RPBE predicts that diffusion of the pair of substitutional B and a vacancy on Si sites along the coincidence interface of Si-terminated NiSi2(111) with Ti-terminated TiN(111) (commensurate 7:12 interface supercell, rotated 10.9°, TiN strained -2.8%/-2.8%) (remark: the same calculation in r2SCAN missed its lab check; an idealized interface) has a ΔE_seg (reference: same defect in bulk NiSi2, negative = segregation favored) of -0.85 eV.